r²SCAN+rVV10 gives the reaction C3H9Si* + H2O → C3H10OSi + H* at a full inhibitor layer of (dimethylamino)trimethylsilane (bound by SiMe3(NMe2) + H* → SiC3H9* + C2H7N; 2.5 per nm²) on amorphous-like RuO₂ layer on Ru(0001) with 3.8 surface OH per nm² (modelling Ru's native oxide) (1.57 nm² cell) (remark: this method missed its lab check on layers' densities and losses; one patch of a glass that a learned potential made) a reaction energy (from the separated reactants to the adsorbed products) of -0.17 eV, a reaction energy (from the separated reactants to the separated products) of 0.67 eV and a desorption energy of the gaseous product of 0.84 eV.
transition-state theory on HSE06-D3(BJ)//r²SCAN+rVV10 gives H2 adsorbed on amorphous MoO3 with 4.1 OH per nm² (a model of molybdenum's native oxide), carrying the product of Ru(dmbd)(CO)3 → Ru(dmbd)(CO)2* + CO (1.46 nm² cell, gas at 10 Pa) (remark: not checked against measurements; one patch of a glass that a learned potential made; the precursor's own reaction is doubtful) a log10 of the equilibrium fractional coverage by the intact molecule, ignoring reactions (250 °C) of -8.6.